Simulation summary

[r²SCAN] CsBH2F2 (space group P-4m2), Pmm2 site ordering, fraction of unlike pairs = 67%: heat of formation = -1.77 eV per atom
[r²SCAN] AgCu2VSe4 (space group P-42m): ΘD (elastic) = 204.3 K
[LDA] Ag2CaGe (space group Fm-3m): mean density of states in a window of roughly ±0.2 eV centred on EF = 0.246 states/eV per atom, Fermi-surface average of vF = 8.398 10⁵ m/s
[PET-OMat-S (machine-learned potential)] Ti4Ga2Sn5Ge (space group Cm): heat of formation = -0.24 eV per atom
[HSE06] Nb3VCr2Co2 (space group Cmcm) (remark: doubtful: it includes the strain energy of another functional's geometry): heat of formation = 0.34 eV per atom
[PBEsol] LaNiRuGe2 (space group I-4m2): single-crystal elastic constant C33 = 157.6 GPa, single-crystal elastic constant C44 = 82.38 GPa, νH = 0.275, longitudinal sound velocity vl (polycrystalline) = 5.051 km/s, vt (polycrystal) = 2.816 km/s, ΘD (elastic) = 358.8 K
[optB88-vdW] Cs4CrSe4 (space group I-42m), at the lattice parameters of Cs4CrTe4: maximum site-projected spin moment = 1.970 μB
[r²SCAN] CsK2TlCl4 (space group P2/m), biaxially strained by +1.5% in the (010) plane: longest K–neighbour distance in the first coordination sphere = 3.275 Å, εzz (z normal to the (010) plane) = -1.347 %